{"compound": "orthorhombic FeCo5", "space_group": "Cmmm, No. 65", "method": "r2SCAN meta-GGA", "bulk resistivity times mean free path along the axis where the product is largest [×10⁻¹⁶ Ω m²]": 9.27, "charge-current spin polarization Pj [%]": 53}
{"compound": "tetragonal Sc2Mg2Cu2AuZn", "space_group": "P-4m2, No. 115", "method": "r2SCAN meta-GGA", "bulk resistivity times mean free path along the axis where the product is largest [×10⁻¹⁶ Ω m²]": 11.7}
{"compound": "orthorhombic Sc3Ni4Zn4", "space_group": "Immm, No. 71", "method": "r2SCAN meta-GGA", "bulk resistivity times mean free path along the axis where the product is largest [×10⁻¹⁶ Ω m²]": 24.3}
{"compound": "orthorhombic Y2ScGe2", "space_group": "Immm, No. 71", "method": "r2SCAN meta-GGA", "bulk resistivity times mean free path along the axis where the product is largest [×10⁻¹⁶ Ω m²]": 86.5}
{"compound": "orthorhombic PdAu6In", "space_group": "Amm2, No. 38", "method": "r2SCAN meta-GGA", "bulk resistivity times mean free path along the axis where the product is largest [×10⁻¹⁶ Ω m²]": 12.9}
{"compound": "YAu2Zn", "space_group": "R-3m", "method": "r2SCAN meta-GGA", "bulk resistivity times mean free path along the axis where the product is largest [×10⁻¹⁶ Ω m²]": 13.3}
{"compound": "rhombohedral KLi6RhO6", "space_group": "R-3m, No. 166", "method": "r2SCAN meta-GGA", "bulk resistivity times mean free path along the axis where the product is largest [×10⁻¹⁶ Ω m²]": 116, "charge-current spin polarization Pj [%]": -100}
{"compound": "orthorhombic La4GeBiN", "space_group": "Cmcm, No. 63", "method": "r²SCAN+rVV10", "bulk resistivity times mean free path along the axis where the product is largest [×10⁻¹⁶ Ω m²]": 61.8, "charge-current spin polarization Pj [%]": 5}
{"compound": "monoclinic Ba3RhIn", "space_group": "Pm, No. 6", "method": "r2SCAN meta-GGA", "bulk resistivity times mean free path along the axis where the product is largest [×10⁻¹⁶ Ω m²]": 65.5, "charge-current spin polarization Pj [%]": 11}
{"compound": "orthorhombic MnTa2Se5", "space_group": "Cmcm, No. 63", "method": "r²SCAN+rVV10", "bulk resistivity times mean free path along the axis where the product is largest [×10⁻¹⁶ Ω m²]": 305, "charge-current spin polarization Pj [%]": -6}
{"compound": "rhombohedral Y2Ni16Ga", "space_group": "R3m, No. 160", "method": "r2SCAN meta-GGA", "bulk resistivity times mean free path along the axis where the product is largest [×10⁻¹⁶ Ω m²]": 17.9, "charge-current spin polarization Pj [%]": 59}
{"compound": "orthorhombic ordered Ta0.0625Nb0.9375", "space_group": "Cmmm, No. 65", "method": "r2SCAN meta-GGA", "bulk resistivity times mean free path along the axis where the product is largest [×10⁻¹⁶ Ω m²]": 5.65}
{"compound": "orthorhombic YMgAl4", "space_group": "Immm, No. 71", "method": "r2SCAN meta-GGA", "bulk resistivity times mean free path along the axis where the product is largest [×10⁻¹⁶ Ω m²]": 20.2}
{"compound": "monoclinic Ca3Au4Sb2", "space_group": "C2/m, No. 12", "method": "r2SCAN meta-GGA", "bulk resistivity times mean free path along the axis where the product is largest [×10⁻¹⁶ Ω m²]": 372}
{"compound": "monoclinic Y6GaTe3S2", "space_group": "C2/m, No. 12", "method": "r²SCAN+rVV10", "bulk resistivity times mean free path along the axis where the product is largest [×10⁻¹⁶ Ω m²]": 50.1}
{"compound": "La5Al2", "space_group": "Ibam", "method": "r2SCAN meta-GGA", "bulk resistivity times mean free path along the axis where the product is largest [×10⁻¹⁶ Ω m²]": 31.6}
{"compound": "orthorhombic Fe2SnP", "space_group": "Pmmn, No. 59", "method": "r2SCAN meta-GGA", "bulk resistivity times mean free path along the axis where the product is largest [×10⁻¹⁶ Ω m²]": 26.6}
{"compound": "orthorhombic Sc6IrGa5", "space_group": "Cmmm, No. 65", "method": "r2SCAN meta-GGA", "bulk resistivity times mean free path along the axis where the product is largest [×10⁻¹⁶ Ω m²]": 40.2}
{"compound": "Zr2CoAg", "space_group": "P4/mmm", "method": "r2SCAN meta-GGA", "bulk resistivity times mean free path along the axis where the product is largest [×10⁻¹⁶ Ω m²]": 41.4}
{"compound": "NiRu2Ir6", "space_group": "C2/m", "method": "r2SCAN meta-GGA", "bulk resistivity times mean free path along the axis where the product is largest [×10⁻¹⁶ Ω m²]": 8.82}
{"compound": "monoclinic LaAgZn", "space_group": "C2/m, No. 12", "method": "r2SCAN meta-GGA", "bulk resistivity times mean free path along the axis where the product is largest [×10⁻¹⁶ Ω m²]": 20.6}
{"compound": "orthorhombic La3Cu9In2", "space_group": "Immm, No. 71", "method": "r2SCAN meta-GGA", "bulk resistivity times mean free path along the axis where the product is largest [×10⁻¹⁶ Ω m²]": 20.9}
{"compound": "hexagonal ScCd3", "space_group": "P63/mmc, No. 194", "method": "r2SCAN meta-GGA", "bulk resistivity times mean free path along the axis where the product is largest [×10⁻¹⁶ Ω m²]": 15.2}
{"compound": "monoclinic SrCa2Ga2", "space_group": "C2/m, No. 12", "method": "r2SCAN meta-GGA", "bulk resistivity times mean free path along the axis where the product is largest [×10⁻¹⁶ Ω m²]": 39.8, "charge-current spin polarization Pj [%]": 19}